According to HSE06 with spin-orbit coupling where it matters, at 300 K, Zn3MoN4 (zinc molybdenum nitride) (space group No. 31) has a conduction-band DOS effective mass from HSE06 of 3.71 mₑ.
According to HSE06 with spin-orbit coupling where it matters, at 300 K, double perovskite Ca2InTaO6 has a conduction-band DOS effective mass from HSE06 of 0.87 mₑ.
According to HSE06 with spin-orbit coupling where it matters, at 300 K, hexagonal InGaO3 (space group No. 194) has a conduction-band DOS effective mass from HSE06 of 0.24 mₑ.
According to HSE06 with spin-orbit coupling where it matters, at 300 K, Ba3Hf2O7 (barium hafnium oxide) (space group No. 139) has a conduction-band DOS effective mass from HSE06 of 1.06 mₑ.
At the HSE06 with spin-orbit coupling where it matters, at 300 K level, Lu3NbO7 (lutetium niobium oxide) (space group No. 20) shows a conduction-band DOS effective mass from HSE06 of 1.81 mₑ.
At the HSE06 with spin-orbit coupling where it matters, at 300 K level, BaSr2MgSi2O8 (space group No. 164) shows a conduction-band DOS effective mass from HSE06 of 0.41 mₑ.
According to HSE06 with spin-orbit coupling where it matters, at 300 K, Gd3GaO6 (space group Cmc21) (carriers: electrons) (remark: without spin-orbit coupling) has a conduction-band DOS effective mass from HSE06 of 0.45 mₑ.
At the HSE06 with spin-orbit coupling where it matters, at 300 K level, luzonite-type In0.25Ga0.75N shows a conduction-band DOS effective mass from HSE06 of 0.16 mₑ.